DFT results

| formula | space group | theory | formation energy [eV/atom] |
|---|---|---|---|
| Sn₂Ru | I4/mcm, No. 140 | BLYP | 0.12 |